## wurtzite AlN doped with 16.7% La on the cation sites, (0001) layer biaxially strained by -2%, one quasi-random Al40La8N48 structure, one polar domain
DFT-LDA results
remark: not checked against measurements
second-order elastic constant C11: 294 GPa
second-order elastic constant C12: 158 GPa
second-order elastic constant C13: 116 GPa
second-order elastic constant C33: 331 GPa
second-order elastic constant C44: 68 GPa